Calculated properties

[r²SCAN+rVV10] α-cristobalite SiO2(101) with 4.9 single silanols per nm², band of the O-H stretch of hydrogen-bonded OH bonded to Si (the higher in wavenumber of 2 such; one mode per cell) at the reacting site before the step Ge-O-H* + HfCl4 → Ge-O-HfCl3* + HCl (earlier: GeCl4 binds at O-H and loses Cl as HCl, then H2O replaces the grafted group's Cl with OH, releasing HCl (three times)), 1.6 nm² cell (remark: such values missed their lab check in r2SCAN+rVV10): ν̃_harm = 3620 cm-1, vibrational wavenumber in the harmonic approximation with hydrogen exchanged for deuterium = 2637 cm-1